Simulation summary

* Bi5Sn2Na4 (space group No. 10): r²SCAN+rVV10 incompressibility 25 GPa
* Cr3Mo(131) surface (space group No. 63): r²SCAN workfunction 3.87 eV